Calculated properties

crystal & system & method & remark & C_Q (e²qQ/h) of ⁷¹Ga [MHz] & quadrupolar asymmetry parameter η_Q \\
\hline
amorphous InGaZnO4 (a-InGaZnO4) & Ga atom (with a share of the trapped electrons; neighbours O at 1.87, 1.93, 1.97 and 2.28 Å; nearest metal Ga at 2.51 Å; 1.59 Å from the defect) at an O vacancy (charge 0; the missing O was bonded to 1 In and 2 Ga; nearest metals Ga at 1.6 Å, Ga at 1.8 Å, In at 2.3 Å, Zn at 2.9 Å and Zn at 3.0 Å) & r²SCAN & such values missed their lab check; a learned potential made the glass & -23.8 & 0.61 \\